At the LAK on r²SCAN geometries level, an O atom (bonded to 1 Ga and 3 Zn; to 1 Ga and 2 Zn without the defect; 3.77 Å from the defect) at interstitial H (charge +1; as a hydroxyl; nearest metals Ga at 2.4 Å, Zn at 2.5 Å, In at 2.9 Å, Zn at 2.9 Å and Zn at 3.0 Å) in amorphous InGaZnO4 of low density (5.24 g/cm³) (remark: such values missed their lab check; a learned potential made the glass; includes a lasting rearrangement of the glass) shows a ¹⁷O quadrupole coupling C_Q (eQV_zz/h) of -4.30 MHz.